Calculated properties

HSE06-D3(BJ)//r2SCAN+rVV10 predicts that the reaction O-BiCl2* + Sb(SiMe3)3 → O-BiCl(Sb(SiMe3)2)* + SiMe3Cl (ligand swap with a co-reactant; following O-H* + BiCl3 → O-BiCl2* + HCl; the grafted Bi is bonded to one O of the surface) on SiO₂(101) surface (α-cristobalite) bearing 4.9 OH/nm² as single silanols (surface cell area 1.63 nm²) (remark: not checked against measurements) has a reactant adsorption energy (negative if bound) of -1.41 eV, a net reaction energy including product desorption, from separated reactants to separated products of -1.10 eV, a reaction energy from separated reactants to adsorbed products, before desorption of -1.43 eV and an E_des of the gaseous product of 0.34 eV.